Computed values

According to r2SCAN+rVV10 with HSE06 band edges, Ba2MgWO6 (110) contacted by Au (110), coincidence cell 3 (remark: this method failed a lab check: a barrier's change between two metals on one substrate) has a Schottky barrier Φn of 1.72 eV and a Schottky barrier Φp of 2.56 eV.
At the r2SCAN+rVV10 with HSE06 band edges level, P63/mmc NbSe2(0001) on C2/m MnPS3(001) (remark: this method failed a lab check: a barrier's change between two metals on one substrate) shows a Schottky barrier Φn of 1.71 eV and a Schottky barrier Φp of 1.28 eV.
According to r2SCAN+rVV10 with HSE06 band edges, GeAsSe (001) contacted by Al (111), coincidence cell 2 (remark: this method failed a lab check: a barrier's change between two metals on one substrate) has a Schottky barrier Φn of 0.921 eV and a Schottky barrier Φp of 1.36 eV.
At the r2SCAN+rVV10 with HSE06 band edges level, BeTe (110) contacted by Ta (110) (remark: this method failed a lab check: a barrier's change between two metals on one substrate) shows a Schottky barrier Φn of 1.30 eV and a Schottky barrier Φp of 1.08 eV.